First-principles data

r²SCAN gives C on Si's site near the interface of nitrided SiO2 on the polar faces of 4H-SiC (3.2 Å into the 4H-SiC from interface 1, the Si face, (0001), of 4H-SiC against nitrided SiO2, at a site bonded to 4 C, Fermi level at the VBM of 4H-SiC, against graphite and Si) (remark: one site in one model; not checked against measurements) a ΔH$_{f}$ (q = +1) of 4.04 eV, a ΔH$_{f}$ (q = 0) of 4.37 eV and a ΔH$_{f}$ (q = -1) of 6.50 eV.

r²SCAN predicts that Y on Al's site next to Zn on Al's site in wurtzite AlN (space group P63mc) (in its lowest form at each charge) (remark: not checked against measurements) has an Ω$_{rel}$ for q = -1 with E$_{F}$ at the valence-band maximum of 16.3 Å³, a relaxation volume of the defect with charge -1, electron chemical potential at the CBM of 9.5 Å³, a ∂E^f/∂ε$_{biax}$, (001) plane, tensile ε > 0, q = -1, E$_{F}$ = VBM of -478 meV/%, a strain derivative of the defect formation energy for uniaxial stress along [100] (tensile strain positive), charge state -1, E$_{F}$ at the VBM, minimum over defect orientations of -172 meV/% and a formation energy change per unit tensile strain under [100] uniaxial stress, highest value over orientations, q = -1, E$_{F}$ at the valence band maximum of -166 meV/%.

r²SCAN ΔSCF on r²SCAN+rVV10 geometries gives a C atom (in C2H5; bonded to 3 H and C; one of 2 alike) of the adsorbed product of the step ZnEt* → Zn* + Et* (earlier: ZnEt2 dissociates at its bond to Et) on bare Ge(100), with buckled dimers (p(2×2)) (coverage 0.78 per nm²) (remark: its lab check passed, but had no case like this; the product may have lower forms) a C 1s BE (vs. E$_{vac}$ of the adsorbate-free surface, one-point calibration to experiment) of 289.51 eV.

GGA-PBEsol predicts that diffusion of N along the Σ11 (113)[1-10] symmetric tilt GB in fcc Au (remark: the same calculation in r2SCAN missed its lab check) has an Arrhenius activation energy for diffusion along [1-10], including any point-defect formation term of 0.74 eV, an Arrhenius activation energy for diffusion along [33-2], including any point-defect formation term of 0.86 eV, an activation energy difference relative to bulk diffusion, along the easiest direction of 0.01 eV and a Q$_{gb}$,min − Q$_{bulk}$ + E$_{seg}$ of -0.49 eV.

harmonic transition-state theory on r²SCAN+rVV10//rev-vdW-DF2 predicts that the reaction MoH2(EtCp)2* → MoH(EtCp)2* + H* on Mo(110) precovered with 9.1 CO per nm² (1.75 nm² cell) (remark: the same calculation in rev-vdW-DF2 missed its lab check on clean surfaces' barriers; may be too fast, as any rise to the separated fragments isn't counted) has a log10 γ (reaction probability per gas-phase collision with the surface, no blocking by the layer, 300 °C) of 0.0.

TASK on r²SCAN geometries predicts that Hf-substituted rutile GeO$_{2}$ (P42/mnm) ([Hf] = 1.5×10²¹ cm⁻³, 4.17% of Ge sites) (periodic array of neutral dopants, at the undoped r2SCAN lattice, no spin-orbit coupling) (remark: not checked against measurements) has a ⟨E⟩ − E$_{VBM}$ of the lowest Hf d conduction-band level of 5.73 eV, a lower edge of the lowest Hf d band in the conduction band relative to the VBM of 5.59 eV, an E$_{top}$ of the lowest Hf d level in the CB above E$_{v}$ of 5.85 eV, a filling of the lowest hafnium d level in the conduction band of 0.0 % and a fraction on Hf of the lowest Hf d level in the conduction band of 49 %.

r²SCAN ΔSCF on r²SCAN+rVV10 geometries predicts that a C atom (bonded to H and 2 C; one of 4 alike) of intact adsorbed benzotriazole on bare monoclinic-phase HfO$_{2}$ (-111) substrate (coverage 0.76 per nm²) (remark: not checked against measurements; at best metastable, as a reacted form is lower; less sure, as electrons probably drifted into a level that the hole pulls down) has a core-level C 1s binding-energy shift (relative to C bonded to H and 2 C in gaseous benzotriazole, a mean over 4 such atoms) of 0.26 eV and a final-state (screening) part of the C 1s shift (relative to C bonded to H and 2 C in gaseous benzotriazole, a mean over 4 such atoms) of -1.15 eV.

RPBE//rev-vdW-DF2 gives the reaction Ru(dmbd)(CO)3* → Ru(CO)3* + dmbd* on Ru(0001) precovered with 10.1 H per nm² (1.59 nm² cell, dmbd: 2,3-dimethylbutadiene) (remark: a ligand is bound by another atom than usual; the search may have missed a lower arrangement of the layer; a lower path may have been missed; only an estimate, as no saddle converged) an activation energy from the adsorbed reactant of 0.35 eV.

r²SCAN+rVV10 predicts that a surface O atom (bonded to H and Si, and to Y of the adsorbate; donating an H bond to O; 0.1 Å below the adsorbate-free surface's top heavy atom) beside the adsorbed product of the step O-H* + YCp3 → O-Y(C5H5)2* + CpH on α-cristobalite SiO$_{2}$(101) surface with 4.9 single silanol groups per nm² (coverage 0.61 per nm²) (remark: the product may have lower forms) has a d(O–H) of 0.98 Å, a d(O–Si) of 1.67 Å, an interatomic distance of the O-Y bond (substrate to adsorbate) of 2.44 Å and a H···O distance of the donated hydrogen bond of 2.08 Å.

r²SCAN molecular dynamics gives the recoil ejection of N from the surface of bare θ-TaN(0001), ending in Ta (kick along the outward normal to the N atom, which has 6 N-Ta bonds to the surface and lies 1.47 Å below the highest atom, 0.89 nm² cell at 0 K, one trajectory after a recoil of 11.13 eV) a restoring force F acting on the recoiling N atom at 38.28 fs of 4.42 eV/Å, a restoring force F acting on the recoiling N atom at 45.78 fs of 2.21 eV/Å, a restoring force F acting on the recoiling N atom at 57.66 fs of 0.95 eV/Å, a restoring force F acting on the recoiling N atom at 72.64 fs of 0.41 eV/Å and a restoring force F acting on the recoiling N atom at 86.63 fs of 0.19 eV/Å.

PBEsol on HSE06 geometries predicts that Ag replacing Zr in monoclinic zirconia (charge +2, spin 1/2, about C1 symmetry, nucleus: O with 3 Zr at 2.07 to 2.13 Å, 2.67 Å from the atom with the most spin) (remark: a lower, rearranged state exists; the sign means little, as η is near 1) has a ¹⁷O nuclear quadrupole coupling e²Qq/h of -1.15 MHz.

PBE0-D3(BJ)//ωB97X-D3(BJ) gives the silylation channel of the gas-phase W(CH$_{3}$)$_{6}$ + SiH$_{4}$ reaction leading to W(SiH$_{3}$)(CH$_{3}$)$_{5}$ + CH$_{4}$ (remark: not checked against measurements) an enthalpy of the singlet transition state relative to the separated reactants at 298 K of 41.2 kJ mol⁻¹.